| Crystal | Space group | System | Theory | E_vac − E_CBM [eV] |
|---|---|---|---|---|
| InAl3P3Sb | R3m | (11-20) surface plane, t_film = 4.1 Å | optPBE-vdW | 3.78 |
| MgZn5O6 | C2/m | (100) surface, 12.8 Å film | HSE | 3.17 |